[r2SCAN on HSE06 geometries] GaN, substitutional K on the Ga site, charge 0, spin 1, about Cs symmetry, nucleus: N with 4 Ga at 1.93 to 1.96 Å, 2.83 Å from the atom with the most spin, mean of 2 alike: ¹⁴N nuclear quadrupole coupling constant = -0.17 MHz, net spin within the atom's Voronoi cell = 0.051 electrons